First-principles data

bare Mo(110), reaction [C6H5N]H* + MoOF4 → [C6H5N]MoOF3* + HF at a full inhibitor layer of aniline (bound by aniline → C6H6N* + ½ H2; 2.6 per nm²), 1.54 nm² cell, gas at 10 Pa
functional: transition-state theory on rev-vdW-DF2//r²SCAN+rVV10
remark: not checked against measurements; each molecule is taken to wait as the bound ion; with estimated vibrations
log10 of the rate constant of the reverse reaction in s⁻¹ at 400 °C: 3.5
E_a,des of the gaseous product at 400 °C (Arrhenius): 0.49 eV
lg(k_des/s⁻¹) for gaseous product desorption, T = 400 °C: 11.8
log10 of the reaction probability at 400 °C: -8.3

pristine Co(0001), reaction MoCl5 → MoCl5* (between the inhibitors) at a full inhibitor layer of acetylacetone (enol) (bound by Hacac → C5H7O2* + ½ H2; 2.7 per nm²), 1.47 nm² cell, gas at 10 Pa
functional: transition-state theory on optB88-vdW//r²SCAN+rVV10
remark: not checked against measurements; each molecule is taken to wait as the bound ion; from a constrained structure, not a true saddle; other bonds change too; the inhibitors move aside, over an unknown barrier; the top may be a constrained point on the way into the layer; with estimated vibrations
log10 of the rate constant of the reverse reaction in s⁻¹ at 400 °C: -0.8

clean C54-TiSi₂(001) surface, reaction HfCp2Me2 → C12H15Hf* + H* (by C-H scission; HfCp2Me2 = bis(cyclopentadienyl)dimethylhafnium), 1.57 nm² cell, gas at 10 Pa
functional: transition-state theory on optB88-vdW//r²SCAN+rVV10
remark: r2SCAN+rVV10 missed its lab check on sticking probabilities; a lower, reacted state exists; its electronic state is in doubt; other bonds change too; the slab has a lower form
log10 of the rate constant of the reverse reaction in s⁻¹ at 250 °C: 12.3

bare Ru(0001), reaction Mo(C6H6)2 → C12H11Mo* + H* (by C-H scission), 1.01 nm² cell, gas at 10 Pa
functional: transition-state theory on r²SCAN+rVV10
remark: this method missed its lab check on sticking probabilities; crowded by its periodic images
log10 of the rate constant of the reverse reaction in s⁻¹ at 250 °C: 6.5

bare NiSi(010), in the setting Pnma, whose b is the shortest axis, reaction [C4H9S]* + HfCl4 → Cl* + [C4H9S]HfCl3* at a full inhibitor layer of butanethiol (bound by BuSH → C4H9S* + H*; 4.4 per nm²), 1.13 nm² cell, gas at 10 Pa
functional: transition-state theory on r²SCAN+rVV10
remark: not checked against measurements; other bonds change too; the slab has a lower form; with estimated vibrations
log10 of the rate constant of the reverse reaction in s⁻¹ at 250 °C: 3.1

amorphous WO3 with 4.1 OH per nm² (a model of tungsten's native oxide), reaction O-H* + SiMe2(NMe2)2 → O-SiMe2(NMe2)* + HNMe2 (with further changes of bonds; SiMe2(NMe2)2 = bis(dimethylamino)dimethylsilane), 1.46 nm² cell, gas at 10 Pa
functional: transition-state theory on r²SCAN+rVV10
remark: this method missed its lab check on sticking probabilities; a lower path may exist; one patch of a glass that a learned potential made; other bonds change too; the saddle may be that of another motion
log10 of the rate constant of the reverse reaction in s⁻¹ at 250 °C: 3.4
log10 of the reaction probability at 250 °C: 0.0

pristine W(110), reaction Hf(NMe2)4 → C8H23HfN4* + H* (by C-H scission; Hf(NMe2)4 = tetrakis(dimethylamido)hafnium) at a full inhibitor layer of methanethiol (bound by MeSH → CH3S* + ½ H2; 8.1 per nm²), less one molecule per cell,, 1.48 nm² cell, gas at 10 Pa
functional: transition-state theory on rev-vdW-DF2//r²SCAN+rVV10
remark: not checked against measurements; a product has no bond to the surface, and might desorb; an unconfirmed saddle; the reference layer relaxed to a lower form; with estimated vibrations
log10 of the rate constant of the reverse reaction in s⁻¹ at 250 °C: -3.8

a-SiO₂ with a surface OH coverage of 4.1 per nm², reaction C4H10O3P* + H* → BuPO3H2 at a full inhibitor layer of butylphosphonic acid (bound by BuPO3H2 + OH* → PC4H10O3* + H2O; 3.4 per nm²), 1.45 nm² cell
functional: transition-state theory on HSE06-D3(BJ)//r²SCAN+rVV10
remark: r2SCAN+rVV10 missed its lab check on layers' densities and losses; one patch of a glass that a learned potential made; other bonds change too; the slab has a lower form
log10 of the rate constant of the reverse reaction in s⁻¹ at 250 °C: 0.2
E_a,des of the gaseous product at 250 °C (Arrhenius): 2.78 eV
lg(k_des/s⁻¹) for gaseous product desorption, T = 250 °C: -6.4

pristine Ir(111), reaction MoOCl4 → MoOCl3* + Cl*, 1.02 nm² cell, gas at 10 Pa
functional: transition-state theory on optB88-vdW//r²SCAN+rVV10
remark: r2SCAN+rVV10 missed its lab check on sticking probabilities; a lower, reacted state exists; other bonds change too
log10 of the rate constant of the reverse reaction in s⁻¹ at 250 °C: 9.9

a-Al₂O₃ with a surface OH coverage of 7.2 per nm², reaction PH3 → PH2* + H* (with the H going to the surface's O), 1.11 nm² cell, gas at 10 Pa
functional: transition-state theory on rev-vdW-DF2//r²SCAN+rVV10
remark: this method missed its lab check on sticking probabilities; one patch of a glass that a learned potential made; other bonds change too; the slab has a lower form
log10 of the rate constant of the reverse reaction in s⁻¹ at 250 °C: 6.8

hydroxylated monoclinic ZrO2(-111), with 4.5 bridging OH per nm², reaction O-H* + Si(nPr)(OMe)3 → O-Si(nPr)(OMe)2* + MeOH (Si(nPr)(OMe)3 = trimethoxy(propyl)silane), 1.33 nm² cell, gas at 10 Pa
functional: transition-state theory on optB88-vdW//r²SCAN+rVV10
remark: r2SCAN+rVV10 missed its lab check on sticking probabilities
log10 of the rate constant of the reverse reaction in s⁻¹ at 250 °C: 7.9
log10 of the reaction probability at 250 °C: 0.0

bare TiN(100) slab, reaction Mo(NtBu)2(NMe2)2 → Mo(NtBu)2(NMe2)* + NMe2* (Mo(NtBu)2(NMe2)2 = bis(tert-butylimido)bis(dimethylamido)molybdenum) at a full inhibitor layer of 3-hexyne (bound by hexyne → C6H9* + ½ H2; 2.8 per nm²), less one molecule per cell,, 1.78 nm² cell, gas at 10 Pa
functional: transition-state theory on optB88-vdW//r²SCAN+rVV10
remark: not checked against measurements; a product has no bond to the surface, and might desorb; from a constrained structure, not a true saddle; with estimated vibrations
log10 of the rate constant of the reverse reaction in s⁻¹ at 250 °C: 4.2

a-Si₃N₄ slab terminated by NH₂ (4.3 nm⁻²) and NH (4.3 nm⁻²), reaction N-H* + Hf(OtBu)4 → N-Hf(OtBu)3* + tBuOH (Hf(OtBu)4 = tetrakis(tert-butoxo)hafnium) at a full inhibitor layer of acetic acid (bound by AcOH + NH2* → C2H3O2* + NH3; 4.3 per nm²), less one molecule per cell,, 1.16 nm² cell, gas at 10 Pa
functional: transition-state theory on ωB97M-V//r²SCAN+rVV10
remark: not checked against measurements; its edge-sharing tetrahedra may be unusually reactive; one patch of a glass that a learned potential made; the slab has a lower form; with estimated vibrations
log10 of the rate constant of the reverse reaction in s⁻¹ at 250 °C: 8.7
log10 of the reaction probability at 250 °C: -18.6

pristine Cu(111), reaction Hf(NMe2)4 → C8H23HfN4* + H* (by C-H scission; Hf(NMe2)4 = tetrakis(dimethylamido)hafnium) at a full inhibitor layer of methanethiol (bound by MeSH → CH3S* + ½ H2; 6.1 per nm²), 1.48 nm² cell, gas at 10 Pa
functional: transition-state theory on rev-vdW-DF2//r²SCAN+rVV10
remark: not checked against measurements; an unconfirmed saddle; other bonds change too; the inhibitors move aside, over an unknown barrier; with estimated vibrations
log10 of the rate constant of the reverse reaction in s⁻¹ at 250 °C: 3.0

OH-covered wurtzite CoO(0001) (5.7 bridging OH/nm²) as a model for the native oxide on Co, reaction [C2H3O2]* + MoCl5 → Cl* + [C2H3O2]MoCl4* at a full inhibitor layer of acetic acid (bound by AcOH + OH* → C2H3O2* + H2O; 5.7 per nm²), 1.40 nm² cell, gas at 10 Pa
functional: transition-state theory on HSE06-D3(BJ)//r²SCAN+rVV10
remark: not checked against measurements; from a constrained structure, not a true saddle; its electronic state is in doubt; other bonds change too; with estimated vibrations
log10 of the rate constant of the reverse reaction in s⁻¹ at 400 °C: 8.4

pristine Pt(111), reaction MoO2Cl2 → MoO2Cl* + Cl* at a full inhibitor layer of aniline (bound by aniline → aniline*; 1.8 per nm²), 1.67 nm² cell, gas at 10 Pa
functional: transition-state theory on r²SCAN+rVV10
remark: not checked against measurements; an unconfirmed saddle; with estimated vibrations
log10 of the rate constant of the reverse reaction in s⁻¹ at 400 °C: 10.7
log₁₀ of the forward reaction rate per surface site (s⁻¹) at 400 °C, back reaction ignored: 4.2

a-HfO₂ with a surface OH coverage of 6.7 per nm², reaction [C2H5O]* + HfI4 → I* + [C2H5O]HfI3 at a full inhibitor layer of ethanol (bound by EtOH + OH* → C2H5O* + H2O; 5.9 per nm²), 1.19 nm² cell, gas at 10 Pa
functional: transition-state theory on ωB97M-V//r²SCAN+rVV10
remark: not checked against measurements; from a constrained structure, not a true saddle; in the adsorbed product the ligand only bridges to the surface; one patch of a glass that a learned potential made; the products lie above the transition state; with estimated vibrations
log10 of the rate constant of the reverse reaction in s⁻¹ at 250 °C: 10.6

a-Ta₂O₅ with a surface OH coverage of 4.7 per nm², reaction MoCl5 → MoCl4* + Cl* at a full inhibitor layer of acetylacetone (enol) (bound by Hacac + OH* → C5H7O2* + H2O; 3.1 per nm²), 1.27 nm² cell, gas at 10 Pa
functional: transition-state theory on optB88-vdW//r²SCAN+rVV10
remark: not checked against measurements; a product has no bond to the surface, and might desorb; a surface atom is drawn up, over an unknown barrier; from a constrained structure, not a true saddle; one patch of a glass that a learned potential made; other bonds change too; the slab has a lower form; with estimated vibrations
log10 of the rate constant of the reverse reaction in s⁻¹ at 400 °C: -1.0